Relaxed structures from a DFT study of Ti substituting for Si at the coincidence interface of tetragonal WSi2(110) with Ti-terminated TiN(111)

They can include metastable forms and reference structures, such as a clean host or a free molecule. Learned potentials proposed many of the starting structures, and made any amorphous part.

A slab (N27Si47Ti37W24, net moment 5.4 μB), relaxed in r2SCAN with the first 30 atoms held:
135
Lattice="9.0291 0 0 4.4596 7.8509 0 0 0 33.88" pbc="T T F"
N 1.391 0.818 12.52
N 4.408 0.818 12.522
N 7.414 0.821 12.527
N 2.881 3.44 12.522
N 5.901 3.442 12.517
N 8.901 3.417 12.461
N 4.369 6.053 12.527
N 7.361 6.063 12.461
N 10.404 6.063 12.454
Ti 8.886 5.18 13.422
Ti 10.402 2.576 13.632
Ti 7.371 7.783 13.632
Ti 4.413 2.576 13.725
Ti 7.414 2.59 13.675
Ti 5.907 5.179 13.675
Ti 11.871 5.183 13.668
Ti 10.363 7.774 13.668
Ti 13.374 7.792 13.751
Si 8.937 2.497 15.885
Si 11.16 3.834 15.91
Si 6.61 3.855 15.916
Si 6.579 6.549 15.885
Si 11.193 6.523 15.89
Si 8.839 7.822 15.91
W 6.65 1.259 16.034
W 4.373 5.172 16.034
W 8.887 5.18 15.976
W 2.151 1.26 16.056
Si 4.372 2.553 16.194
Si 13.402 7.808 16.215
Ti 4.401 2.57 6.504
Ti 7.403 2.568 6.503
Ti 10.422 2.565 6.504
Ti 5.883 5.181 6.503
Ti 8.898 5.186 6.504
Ti 11.906 5.184 6.503
Ti 7.371 7.807 6.504
Ti 10.382 7.803 6.503
Ti 13.393 7.803 6.501
N 2.9 1.696 7.611
N 5.909 1.694 7.612
N 8.917 1.692 7.608
N 4.385 4.313 7.612
N 7.394 4.311 7.606
N 10.406 4.31 7.605
N 5.869 6.929 7.608
N 8.881 6.931 7.605
N 11.895 6.931 7.609
Ti 1.398 0.821 8.82
Ti 4.408 0.822 8.82
Ti 7.418 0.823 8.826
Ti 2.886 3.438 8.82
Ti 5.894 3.438 8.82
Ti 8.904 3.436 8.802
Ti 4.372 6.055 8.826
Ti 7.379 6.057 8.802
Ti 10.393 6.057 8.802
N 8.891 5.183 10.043
N 4.398 2.567 10.084
N 7.403 2.555 10.063
N 10.416 2.555 10.064
N 5.872 5.187 10.064
N 11.913 5.187 10.065
N 7.36 7.807 10.064
N 10.388 7.808 10.065
N 13.386 7.799 10.071
Ti 2.906 1.699 11.334
Ti 5.899 1.695 11.348
Ti 8.918 1.697 11.312
Ti 4.381 4.303 11.348
Ti 7.372 4.299 11.268
Ti 10.421 4.304 11.27
Ti 5.874 6.928 11.312
Ti 8.883 6.947 11.27
Ti 11.88 6.923 11.316
Si 5.533 0.598 18.247
Si 7.78 1.913 18.247
W 10.026 3.219 18.248
Si 3.244 4.526 18.246
Si 7.77 4.53 18.207
Si 5.5 5.832 18.246
Si 10.005 5.831 18.204
W 7.745 7.14 18.248
Si 1.034 0.61 18.314
Si 3.252 1.901 18.305
W 5.529 3.227 18.279
W 12.244 7.133 18.282
W 2.142 1.255 20.543
W 6.656 1.254 20.526
Si 4.401 2.568 20.545
Si 8.907 2.572 20.529
Si 6.639 3.871 20.544
Si 11.14 3.871 20.524
W 4.372 5.18 20.527
W 8.887 5.181 20.524
Si 6.633 6.489 20.525
Si 11.132 6.488 20.543
Si 8.866 7.789 20.523
Si 13.371 7.792 20.548
Si 1.02 0.602 22.818
Si 5.538 0.604 22.818
Si 3.268 1.91 22.815
Si 7.768 1.902 22.815
W 5.516 3.214 22.792
W 10.027 3.216 22.79
Si 3.248 4.527 22.796
Si 7.769 4.529 22.809
Si 5.492 5.832 22.794
Si 10.007 5.832 22.806
W 7.748 7.146 22.79
W 12.253 7.144 22.792
W 2.137 1.259 25.042
W 4.372 5.18 25.004
W 8.887 5.174 25.041
W 6.664 1.259 25.063
Si 4.397 2.553 25.134
Si 8.899 2.56 25.099
Si 6.633 3.873 25.093
Si 11.151 3.871 25.074
Si 6.626 6.492 25.059
Si 11.127 6.499 25.134
Si 8.86 7.792 25.117
Si 13.38 7.791 25.094
W 10.026 3.216 27.204
W 7.7 7.118 27.232
W 5.505 3.271 27.251
Si 3.254 4.53 27.324
Si 7.806 4.514 27.35
Si 5.453 5.81 27.276
W 12.3 7.109 27.251
Si 1.028 0.646 27.35
Ti 5.51 0.588 27.536
Si 3.214 1.895 27.489
Si 7.728 1.879 27.5
Si 9.972 5.797 27.488

A slab (N27Si47Ti37W24, net moment 5.3 μB), relaxed in r2SCAN with the first 30 atoms held:
135
Lattice="9.0291 0 0 4.4596 7.8509 0 0 0 33.88" pbc="T T F"
N 1.391 0.818 12.52
N 4.408 0.818 12.522
N 7.414 0.821 12.527
N 2.881 3.44 12.522
N 5.901 3.442 12.517
N 8.901 3.417 12.461
N 4.369 6.053 12.527
N 7.361 6.063 12.461
N 10.404 6.063 12.454
Ti 8.886 5.18 13.422
Ti 10.402 2.576 13.632
Ti 7.371 7.783 13.632
Ti 4.413 2.576 13.725
Ti 7.414 2.59 13.675
Ti 5.907 5.179 13.675
Ti 11.871 5.183 13.668
Ti 10.363 7.774 13.668
Ti 13.374 7.792 13.751
Si 8.937 2.497 15.885
Si 11.16 3.834 15.91
Si 6.61 3.855 15.916
Si 6.579 6.549 15.885
Si 11.193 6.523 15.89
Si 8.839 7.822 15.91
W 6.65 1.259 16.034
W 4.373 5.172 16.034
W 8.887 5.18 15.976
W 2.151 1.26 16.056
Si 4.372 2.553 16.194
Si 13.402 7.808 16.215
Ti 4.404 2.571 6.504
Ti 7.401 2.569 6.502
Ti 10.422 2.562 6.503
Ti 5.883 5.178 6.502
Ti 8.9 5.188 6.503
Ti 11.904 5.186 6.502
Ti 7.368 7.809 6.503
Ti 10.382 7.801 6.502
Ti 13.395 7.804 6.501
N 2.901 1.696 7.61
N 5.909 1.693 7.611
N 8.916 1.693 7.607
N 4.384 4.313 7.611
N 7.395 4.312 7.605
N 10.406 4.309 7.604
N 5.869 6.928 7.607
N 8.88 6.932 7.604
N 11.896 6.932 7.609
Ti 1.398 0.821 8.819
Ti 4.408 0.822 8.819
Ti 7.418 0.823 8.825
Ti 2.886 3.438 8.819
Ti 5.894 3.438 8.819
Ti 8.904 3.436 8.802
Ti 4.372 6.055 8.826
Ti 7.379 6.057 8.802
Ti 10.393 6.057 8.801
N 8.891 5.183 10.043
N 4.398 2.567 10.084
N 7.404 2.555 10.063
N 10.416 2.556 10.064
N 5.872 5.187 10.063
N 11.913 5.187 10.064
N 7.36 7.807 10.064
N 10.388 7.808 10.064
N 13.386 7.799 10.071
Ti 2.906 1.699 11.334
Ti 5.899 1.695 11.347
Ti 8.918 1.697 11.312
Ti 4.381 4.303 11.348
Ti 7.372 4.299 11.268
Ti 10.421 4.304 11.269
Ti 5.874 6.928 11.312
Ti 8.883 6.947 11.269
Ti 11.88 6.923 11.316
Si 5.532 0.597 18.247
Si 7.78 1.913 18.248
W 10.028 3.218 18.247
Si 3.245 4.527 18.247
Si 7.77 4.53 18.207
Si 5.499 5.831 18.248
Si 10.006 5.831 18.205
W 7.744 7.141 18.247
Si 1.035 0.61 18.314
Si 3.252 1.901 18.306
W 5.529 3.225 18.278
W 12.244 7.134 18.282
W 2.143 1.255 20.547
W 6.657 1.254 20.528
Si 4.399 2.568 20.548
Si 8.909 2.575 20.524
Si 6.64 3.872 20.537
Si 11.144 3.875 20.525
W 4.372 5.18 20.528
W 8.89 5.182 20.516
Si 6.633 6.485 20.524
Si 11.134 6.488 20.546
Si 8.867 7.787 20.525
Si 13.372 7.79 20.546
Si 1.021 0.601 22.812
Si 5.526 0.623 22.829
Si 3.256 1.902 22.824
Si 7.789 1.904 22.799
W 5.54 3.231 22.775
W 10.022 3.223 22.784
Si 3.265 4.507 22.829
Si 7.775 4.532 22.8
Si 5.497 5.842 22.799
Si 10.009 5.833 22.798
W 7.747 7.133 22.784
W 12.255 7.14 22.793
W 6.705 1.24 25.045
W 4.384 5.228 25.045
W 2.118 1.239 25.079
Si 8.91 2.576 25.103
Si 6.633 3.867 25.106
Si 11.125 3.875 25.093
W 8.885 5.178 25.051
Si 6.635 6.485 25.103
Si 11.137 6.489 25.099
Si 8.859 7.769 25.094
Si 13.374 7.79 25.092
Ti 4.389 2.561 25.183
W 10.028 3.236 27.241
W 7.762 7.13 27.241
W 12.256 7.14 27.23
W 5.558 3.241 27.312
Si 1.045 0.614 27.394
Si 5.555 0.658 27.364
Si 7.769 1.883 27.384
Si 3.311 4.514 27.364
Si 7.819 4.557 27.404
Si 5.469 5.835 27.384
Si 9.995 5.824 27.408
Si 3.213 1.876 27.502

A slab (N27Si47Ti37W24, net moment 5.3 μB), relaxed in r2SCAN with the first 30 atoms held:
135
Lattice="9.0291 0 0 4.4596 7.8509 0 0 0 33.88" pbc="T T F"
N 1.391 0.818 12.52
N 4.408 0.818 12.522
N 7.414 0.821 12.527
N 2.881 3.44 12.522
N 5.901 3.442 12.517
N 8.901 3.417 12.461
N 4.369 6.053 12.527
N 7.361 6.063 12.461
N 10.404 6.063 12.454
Ti 8.886 5.18 13.422
Ti 10.402 2.576 13.632
Ti 7.371 7.783 13.632
Ti 4.413 2.576 13.725
Ti 7.414 2.59 13.675
Ti 5.907 5.179 13.675
Ti 11.871 5.183 13.668
Ti 10.363 7.774 13.668
Ti 13.374 7.792 13.751
Si 8.937 2.497 15.885
Si 11.16 3.834 15.91
Si 6.61 3.855 15.916
Si 6.579 6.549 15.885
Si 11.193 6.523 15.89
Si 8.839 7.822 15.91
W 6.65 1.259 16.034
W 4.373 5.172 16.034
W 8.887 5.18 15.976
W 2.151 1.26 16.056
Si 4.372 2.553 16.194
Si 13.402 7.808 16.215
Ti 4.426 0.856 4.437
Ti 4.401 2.517 6.53
Ti 7.383 2.553 6.476
Ti 10.443 2.555 6.478
Ti 5.883 5.181 6.486
Ti 8.894 5.209 6.479
Ti 11.906 5.181 6.487
Ti 7.418 7.833 6.522
Ti 10.337 7.835 6.523
Ti 13.389 7.805 6.484
N 2.895 1.698 7.647
N 8.917 1.699 7.584
N 4.385 4.327 7.601
N 7.399 4.307 7.581
N 10.4 4.308 7.58
N 5.857 6.923 7.594
N 8.882 6.926 7.64
N 11.906 6.923 7.597
N 5.913 1.699 7.65
Ti 1.387 0.818 8.813
Ti 7.429 0.82 8.819
Ti 2.882 3.45 8.815
Ti 8.904 3.435 8.785
Ti 5.898 3.45 8.815
Ti 7.37 6.05 8.795
Ti 10.402 6.049 8.796
Ti 4.372 6.056 8.818
Ti 4.408 0.821 8.88
N 8.892 5.181 10.037
N 4.398 2.574 10.09
N 7.405 2.556 10.058
N 10.415 2.556 10.058
N 5.872 5.187 10.063
N 11.912 5.187 10.064
N 7.354 7.804 10.069
N 10.394 7.805 10.07
N 13.387 7.8 10.071
Ti 2.903 1.701 11.338
Ti 8.918 1.699 11.309
Ti 4.38 4.301 11.342
Ti 7.375 4.298 11.266
Ti 10.419 4.303 11.267
Ti 5.877 6.929 11.305
Ti 8.883 6.943 11.271
Ti 11.877 6.924 11.309
Ti 5.902 1.697 11.351
Si 5.531 0.597 18.247
Si 7.78 1.914 18.245
W 10.027 3.22 18.249
Si 3.245 4.527 18.247
Si 7.77 4.53 18.208
Si 5.499 5.832 18.246
Si 10.005 5.831 18.203
W 7.744 7.14 18.249
Si 1.034 0.61 18.314
Si 3.252 1.901 18.305
W 5.528 3.227 18.279
W 12.244 7.134 18.282
W 2.142 1.253 20.542
W 6.655 1.255 20.526
Si 4.4 2.569 20.546
Si 8.906 2.572 20.526
Si 6.639 3.872 20.542
Si 11.143 3.873 20.523
W 4.372 5.181 20.529
W 8.885 5.182 20.523
Si 6.631 6.488 20.529
Si 11.131 6.488 20.544
Si 8.863 7.788 20.524
Si 13.37 7.792 20.547
Si 1.018 0.6 22.81
Si 5.536 0.603 22.802
Si 3.269 1.91 22.818
Si 7.771 1.905 22.815
W 5.51 3.226 22.791
W 10.032 3.22 22.778
Si 3.253 4.53 22.803
Si 7.766 4.53 22.802
Si 5.493 5.833 22.811
Si 10.008 5.835 22.809
W 7.748 7.147 22.8
W 12.259 7.135 22.791
W 2.137 1.26 25.034
W 6.681 1.269 24.997
W 4.374 5.182 25.046
W 8.888 5.174 25.032
Si 4.412 2.534 25.126
Si 8.898 2.56 25.069
Si 6.63 3.866 25.101
Si 11.158 3.876 25.069
Si 6.635 6.498 25.105
Si 11.118 6.522 25.125
Si 8.883 7.806 25.129
Si 13.372 7.792 25.102
W 5.495 3.219 27.248
W 10.01 3.208 27.175
W 12.249 7.126 27.248
W 7.757 7.151 27.237
Si 3.228 4.515 27.35
Si 5.473 5.822 27.344
Si 1.032 0.644 27.354
Si 3.196 1.924 27.385
Si 7.728 1.879 27.352
Si 7.806 4.518 27.353
Si 9.989 5.768 27.385

A slab (N27Si47Ti37W24, net moment 0.8 μB), relaxed in r2SCAN with the first 30 atoms held:
135
Lattice="9.0291 0 0 4.4596 7.8509 0 0 0 33.88" pbc="T T F"
N 1.391 0.818 12.52
N 4.408 0.818 12.522
N 7.414 0.821 12.527
N 2.881 3.44 12.522
N 5.901 3.442 12.517
N 8.901 3.417 12.461
N 4.369 6.053 12.527
N 7.361 6.063 12.461
N 10.404 6.063 12.454
Ti 8.886 5.18 13.422
Ti 10.402 2.576 13.632
Ti 7.371 7.783 13.632
Ti 4.413 2.576 13.725
Ti 7.414 2.59 13.675
Ti 5.907 5.179 13.675
Ti 11.871 5.183 13.668
Ti 10.363 7.774 13.668
Ti 13.374 7.792 13.751
Si 8.937 2.497 15.885
Si 11.16 3.834 15.91
Si 6.61 3.855 15.916
Si 6.579 6.549 15.885
Si 11.193 6.523 15.89
Si 8.839 7.822 15.91
W 6.65 1.259 16.034
W 4.373 5.172 16.034
W 8.887 5.18 15.976
W 2.151 1.26 16.056
Si 4.372 2.553 16.194
Si 13.402 7.808 16.215
Ti 4.43 0.871 4.436
Ti 4.401 2.52 6.536
Ti 7.376 2.549 6.469
Ti 10.449 2.551 6.471
Ti 5.883 5.182 6.49
Ti 8.894 5.216 6.474
Ti 11.907 5.181 6.49
Ti 7.415 7.832 6.527
Ti 10.34 7.834 6.529
Ti 13.389 7.805 6.488
N 2.895 1.698 7.649
N 8.917 1.7 7.581
N 4.385 4.328 7.601
N 7.399 4.307 7.579
N 10.4 4.308 7.578
N 5.857 6.923 7.593
N 8.882 6.927 7.64
N 11.906 6.923 7.596
N 5.912 1.698 7.652
Ti 1.389 0.818 8.815
Ti 7.427 0.819 8.821
Ti 2.883 3.449 8.816
Ti 5.896 3.449 8.817
Ti 8.904 3.436 8.778
Ti 4.373 6.057 8.82
Ti 7.37 6.051 8.796
Ti 10.402 6.051 8.797
Ti 4.408 0.821 8.875
N 8.891 5.18 10.036
N 4.398 2.574 10.091
N 7.406 2.557 10.056
N 10.414 2.557 10.056
N 5.872 5.187 10.064
N 11.912 5.188 10.065
N 7.354 7.804 10.07
N 10.394 7.805 10.07
N 13.387 7.8 10.072
Ti 2.903 1.701 11.338
Ti 8.918 1.7 11.307
Ti 4.38 4.302 11.344
Ti 7.375 4.298 11.264
Ti 10.419 4.303 11.266
Ti 5.876 6.929 11.307
Ti 8.883 6.943 11.271
Ti 11.879 6.923 11.311
Ti 5.902 1.697 11.352
Si 5.531 0.597 18.247
Si 7.78 1.913 18.245
W 10.027 3.219 18.249
Si 3.245 4.526 18.247
Si 7.77 4.53 18.208
Si 5.5 5.832 18.247
Si 10.005 5.831 18.203
W 7.744 7.139 18.248
Si 1.034 0.609 18.314
Si 3.252 1.9 18.305
W 5.529 3.226 18.279
W 12.244 7.133 18.282
W 2.142 1.252 20.542
W 6.655 1.254 20.526
Si 4.4 2.567 20.546
Si 8.906 2.571 20.526
Si 6.638 3.871 20.542
Si 11.142 3.872 20.523
W 4.372 5.179 20.529
W 8.884 5.181 20.523
Si 6.631 6.487 20.529
Si 11.131 6.487 20.544
Si 8.863 7.787 20.524
Si 13.37 7.79 20.547
Si 1.017 0.599 22.81
Si 5.535 0.601 22.802
Si 3.269 1.909 22.818
Si 7.77 1.903 22.815
W 5.51 3.224 22.791
W 10.032 3.218 22.778
Si 3.253 4.529 22.803
Si 7.766 4.528 22.801
Si 5.492 5.831 22.811
Si 10.007 5.833 22.809
W 7.747 7.145 22.8
W 12.259 7.133 22.791
W 2.136 1.259 25.034
W 6.68 1.268 24.997
W 4.373 5.181 25.046
W 8.887 5.173 25.032
Si 4.411 2.533 25.126
Si 8.897 2.559 25.069
Si 6.629 3.865 25.102
Si 11.158 3.874 25.069
Si 6.634 6.496 25.105
Si 11.117 6.52 25.125
Si 8.882 7.805 25.129
Si 13.371 7.791 25.102
W 5.494 3.217 27.249
W 10.009 3.206 27.175
W 7.757 7.15 27.237
W 12.248 7.125 27.248
Si 3.228 4.514 27.35
Si 5.473 5.821 27.344
Si 1.031 0.642 27.354
Si 3.196 1.923 27.385
Si 7.728 1.878 27.352
Si 7.806 4.516 27.353
Si 9.988 5.766 27.384
